Q: What does PBEsol give for Rh4Ni (R-3m)?
A: The bulk modulus is 279 GPa.